DFT results

gas-phase reaction Pt(CO)3(PEt3) → Pt(CO)2(PEt3) + CO
functional: a collision-limit estimate on CCSD(T)//PBE0-D3(BJ)
remark: not checked against measurements; at the collision or kT/h limit
log10 of an upper bound on the high-pressure rate constant in s⁻¹ (300 °C): 13.1
log10 of an upper bound on the high-pressure rate constant in s⁻¹ (400 °C): 13.1

elemental silicon [Fd-3m], substitutional Te on the Si site at the 90° Shockley partial dislocation, Burgers vector 1/6⟨112⟩, line along ⟨110⟩, glide plane (111), core structure: glide set, with the double-period reconstruction, one defect per 15.4 Å of line
functional: HSE06 on r2SCAN geometries
remark: the same calculation in r2SCAN missed its lab check
binding energy to the dislocation (positive if they attract, Fermi level 0.09 eV above the valence band): 0.34 eV
binding energy to the dislocation (positive if they attract, Fermi level 0.97 eV above the valence band): 1.08 eV

clean platinum (111) surface, MoO2Cl2 adsorbed on a full inhibitor layer of 3-hexyne (bound by hexyne → C6H9* + ½ H2; 3.0 per nm²), supercell area 1.67 nm², p_gas = 10 Pa
functional: transition-state theory on r2SCAN+rVV10
remark: not checked against measurements; with estimated vibrations
log10 of the equilibrium fractional coverage by the intact molecule, ignoring reactions (400 °C): -7.9

graphite(0001), one impact of a neutral 14 eV Ar atom, incident at 45° from the normal, on a line that passes 1.42 Å from C at the top and 0.43 Å from C at the top, slab at 0 K, depths below the host's highest atom, negative above it
functional: r2SCAN molecular dynamics
remark: one trajectory, not a mean
gain in potential energy (at 161.5 fs): 2.68 eV